gaseous FeCpEt(CO)2, name: dicarbonyl(cyclopentadienyl)(ethyl)iron; binary-encounter-Bethe (BEB) theory on Hartree-Fock orbitals with an ωB97M-V threshold (remark: not checked against measurements); electron-impact ionisation rate coefficient for Maxwellian electrons at kT = 2 eV 7.8e-16 m³/s; electron-impact ionisation rate coefficient for Maxwellian electrons at kT = 3 eV 5.1e-15 m³/s; electron-impact ionisation rate coefficient for Maxwellian electrons at kT = 5 eV 2.9e-14 m³/s; electron-impact ionisation rate coefficient for Maxwellian electrons at kT = 10 eV 1.5e-13 m³/s